Simulation summary

| Crystal | Space group | System | Method | Remark | Result |
|---|---|---|---|---|---|
| amorphous Ga2O3 | - | Ga atom (neighbours O at 1.83, 1.83, 1.86 and 1.90 Å; nearest metal Ga at 3.07 Å), defect-free, quenched sample 5 | r²SCAN ΔSCF | not checked against measurements; a learned potential made the glass | core-level Ga 2p binding-energy shift (relative to its element's mean in the defect-free film) 0.13 eV |
| cubic Y₂O₃ | #206 | pair made of hydrogen at an interstitial site and the oxygen self-interstitial, charge -1, C1 symmetry, local vibrational mode: the 4th highest of 5 | r²SCAN | its lab check passed, but had no case like this; may lie within the host's longitudinal optical band | harmonic wavenumber 639 cm-1; harmonic wavenumber (¹⁸O in place of ¹⁶O at the defect's O) 636 cm-1; harmonic wavenumber (¹⁸O in place of ¹⁶O at an O 2.44 Å from the defect's O) 627 cm-1 |
| amorphous InGaO_x (In/Ga = 1/5) | - | O vacancy with one H 2.8 Å away (charge 0; as H on metal; the missing O was bonded to 1 In and 2 Ga; the metals nearest to the vacant site are Ga at 2.1 Å, In at 2.2 Å, Ga at 2.6 Å, In at 2.8 Å and Ga at 3.2 Å) | r²SCAN | not checked against measurements; a learned potential made the glass; this form is never the stable one in HSE06 | standard deviation of the whole ESR pattern from In, Ga and H hyperfine splittings 477.4 mT; standard deviation of the whole ESR pattern from In, Ga and H hyperfine splittings (without the nucleus that adds most) 66.0 mT; participation ratio of the spin (as a share of a cell of about 180 atoms) 0.036 |
| substrate-free Hf₀.₅Zr₀.₅O₂ film 6 cation layers thick, cut parallel to the (110) plane of the tetragonal P42/nmc crystal | - | indices based on a 3.6 × 3.6 × 5.2 Å unit cell, alternating Hf/Zr layers, 1 substitution(s) of 2 Cl for one O per 26 Å² on each side | HSE06 on r²SCAN+rVV10 geometries | not checked against measurements; the film left that phase as it relaxed, and what it became depends on the search; the bare film is only metastable | energy change from the bare film (per O replaced by 2 Cl, taking up HCl and giving off H2O, negative if favorable) -1.954 eV |
| zinc-blende GaAs | F-43m | Sn on Ga's site next to a vacancy of Ga, charge 0, spin 1, about Cs symmetry, nucleus: As with 3 Ga at 2.44 to 2.46 Å, with the most spin | HSE06 | probably depends on the cell's size; rough, as it's sensitive to the k-mesh | quadrupole coupling eQVzz/h of ⁷⁵As 69.8 MHz; field-gradient asymmetry η 0.06 |
| gas-phase formation of HfH₂Cl₂ and SiH₃Cl from HfHCl₃ and SiH₄ via ligand exchange | - | - | CCSD(T)//ωB97X-D3(BJ) | not checked against measurements; the saddle lies below the separated products; its basis overbinds saddles with such heavy atoms, so the barrier is probably too low | activation enthalpy at 298 K (from separated reactants, singlet path) 104.3 kJ/mol |
| AlN | - | pair made of zirconium on the aluminum site and the nitrogen self-interstitial, charge -1, spin 1/2, about C1 symmetry, nucleus: Al with 4 N at 1.78 to 1.92 Å, 1.78 Å from the atom with the most spin | HSE06 | this charge is never the stable one; the isotropic part lacks core polarization | principal ²⁷Al hyperfine value (smallest in size) -8.72 MHz; principal ²⁷Al hyperfine value (middle in size) -11.5 MHz; principal ²⁷Al hyperfine value (largest in size) -13.1 MHz |
| BeSe | #216 | cleavage fracture on (111) planes, cleaved between atomic layers 2.24 Å apart, one surface Be-terminated and the other Se-terminated | r²SCAN | not checked against measurements | peak traction (in rigid separation) 18.8 GPa; opening at the peak traction 0.65 Å |
| amorphous GaZnO_x (Ga/Zn = 1/5) | - | Zn atom (bonded to 4 O; 3.69 Å from the defect) at interstitial H (charge -1; as H on metal; nearest metals Zn at 1.6 Å, Zn at 1.7 Å, Zn at 2.4 Å, Zn at 2.4 Å and Zn at 3.0 Å) | r²SCAN | such values missed their lab check; a learned potential made the glass; usually not the lowest form at this charge; the sign means little, as η is near 1 | quadrupole coupling C_Q of ⁶⁷Zn 17.2 MHz; field-gradient asymmetry η 1 |
| gaseous SiCl3I | - | name: trichloroiodosilane | G0W0@ωB97X-D3(BJ)//ωB97X-D3(BJ) | not checked against measurements | binding energy of occupied level 9 (counted from the highest, with levels of like energy grouped) 21.9 eV; binding energy of occupied level 10 (counted from the highest, with levels of like energy grouped) 25.7 eV; binding energy of occupied level 11 (counted from the highest, with levels of like energy grouped) 26.8 eV |
| clean (110) surface of InP | - | reaction CBr4(g) → CBr3* + Br* (dissociative adsorption; CBr3 goes to the P atom and Br to the In atom) at two top atoms that face each other across a trough (bare In and bare P), 1.47 nm² surface cell | HSE06-D3(BJ)//r²SCAN+rVV10 | not checked against measurements | adsorption energy before reaction (negative if bound) -0.86 eV; reaction energy (from the separated reactants to the product, at the best site found) -2.36 eV |
| amorphous Ga-Zn oxide (Ga:Zn = 1:2) | - | Zn atom (bonded to 4 O; 2.93 Å from the defect) at interstitial H (charge -1; as H on metal; nearest metals Ga at 1.5 Å, Ga at 2.6 Å, Zn at 2.9 Å, Zn at 3.0 Å and Ga at 3.1 Å) | HSE06 on r²SCAN geometries | such values missed their lab check; a learned potential made the glass; usually not the lowest form at this charge; includes a lasting rearrangement of the glass | quadrupole coupling C_Q of ⁶⁷Zn 26.0 MHz |
| gaseous Se(tBu)2 | - | name: bis(tert-butyl)selenium | ωB97M-V//ωB97X-D3(BJ) | not checked against measurements; the ion is at best metastable | adiabatic electron affinity (the anion is in loosely held pieces) -0.21 eV |
| H interstitial near the interface of fully strained Al₀.₅Ga₀.₅N on GaN(0001) | - | 0.1 Å into the Al0.5Ga0.5N from interface 2, the N face, (000-1), of GaN against Al0.5Ga0.5N, bonded to 1 Ga + 1 N at charge +1, bonded to 2 Al + 1 Ga at charge -1, Fermi level at the VBM of GaN, against H2 molecules | r²SCAN | one site in one model; not checked against measurements | formation energy (charge +1) -0.05 eV; formation energy (charge 0) 2.87 eV; formation energy (charge -1) 4.14 eV |
| fluorine-passivated Si(100)-2×1 surface with one fluorine atom on each dimer atom | - | etch step (*Si)2(*SiF)SiF → the surface without it + SiF2(g) (SiF2 leaving, with its neighbour's F; doped with P; P in place of a subsurface Si, two bonds from the site), 1.18 nm² surface cell | HSE06-D3(BJ)//r²SCAN+rVV10 | not checked against measurements; a state is metallic, and so sensitive to the k-mesh; for the first to leave a perfect terrace; for very heavy doping, and the dopant's effect is uncertain by about 0.1 eV; its electronic state is in doubt | reaction energy (to the adsorbed products, before desorption) 3.97 eV |
| reaction (CH₃)₂NNH₂* → N(CH₃)₂* + NH₂* on Ru(0001) precovered with 0.6 cymene per nm² | - | 1.59 nm² cell, cymene: p-cymene | rev-vdW-DF2 | - | N-N distance in the transition state (breaking bond) 1.90 Å; magnitude of the transition state's imaginary frequency (rigid slab) 366 cm-1; net Bader charge on the adsorbate in the transition state -0.12 e; zero-point correction to the forward barrier -0.10 eV |
| H₂O₂/HCl oxidation of the Si-H bond in the SiGe cluster model SiH(GeH₃)₂-H, in water | - | one-step oxidation by 1 molar preassociated etchant with 3 added explicit waters | ωB97M-V/C-PCM//B3LYP-D4 | this method missed its lab check; the change with temperature is unreliable; probably too high, as this functional overestimates saddles with a long O-O bond | log10 of the Eyring rate per bond in s⁻¹ (80 °C, 1 mol/L of preassociated etchant) -9.7 |
| Ni substituted for Al at the (211) twin boundary of the θ phase CuAl₂ | - | 2.71 at/nm² of solute | PBEsol + Landauer transport | the same calculation in r2SCAN missed its lab check on pure metals' clean boundaries; may include another fault beside the boundary; may not be converged | specific resistance added to the clean boundary's 0.144 fΩ m²; specific resistance 1.01 fΩ m²; mean electron reflection probability 50.0 %; Landauer conductance per area 0.4940 ×10¹⁵ S/m² |
| Rh(EtCp)(cod) adsorbed on Rh(111) precovered with 10.2 H per nm² | - | 1.57 nm² cell, cod: 1,5-cyclooctadiene | rev-vdW-DF2 | - | shortest bond from adsorbate C to surface Rh 2.28 Å; longest C-C bond length within the adsorbate 1.54 Å; longest Rh-C bond length within the adsorbate 2.39 Å |
| B-Nb₂O₅ | #15 | selenium on the oxygen site, 8f position, CN = 2 (Nb), average neighbour distance 1.94 Å | HSE06 | a further charge may be stable | highest stable charge 6 e; lowest stable charge 0.00 e |
| a-In–Ga–Zn–O with cation ratio In:Ga:Zn = 1:3:2 | - | O atom (bonded to 1 In, 1 Ga and 1 Zn; 2.83 Å from the defect) at an O vacancy with one H 3.8 Å away (charge -1; as H on metal; the missing O was bonded to 3 Ga; the metals nearest to the vacant site are Ga at 1.4 Å, In at 2.1 Å, Zn at 2.4 Å, Ga at 3.3 Å and Ga at 3.4 Å) | LAK on r²SCAN geometries | such values missed their lab check; a learned potential made the glass; metals trap two of the electrons, and in HSE06 such forms are almost never as stable as charge +1 | quadrupole coupling C_Q of ¹⁷O 4.56 MHz |
| addition channel of the gas-phase RuOF₄ + SiH₄ reaction leading to RuH(SiH₃O)F₄ | - | - | PW6B95-D3(BJ) on a saddle from the learned potential OrbMol-v2 | not checked against measurements; DFT didn't confirm this saddle | transition-state electronic energy relative to the separated reactants (singlet path) 93.3 kJ/mol |
| (001)-oriented polar orthorhombic Hf₀.₅Zr₀.₅O₂ (space group Pca2_1) between short-circuited titanium-terminated TiN(111) electrodes | - | 8 cation planes thick, ordered alloy, rock-salt TiN strained to fit the film, abrupt single-domain model, polarization counted from cubic fluorite, with W in place of all the outermost cations and 1 O added for each outermost cation at its top interface | LDA on r²SCAN+rVV10 geometries | not checked against measurements | energy difference between the polarities (polarized up minus down) -1.10 J/m² |
| reaction Si₃H₈* + Cl* → SiH₃SiH₂SiH₂* + HCl* on Si-terminated CoSi₂(111) precovered with 9.0 Cl per nm² | - | surface cell area 1.12 nm² | rev-vdW-DF2 | not checked against measurements; the surface itself rearranges; the layer rearranges into a higher form than its reference, and a lower one may exist; may include a further rebuilding of the surface | reaction energy (each species adsorbed separately) 0.59 eV |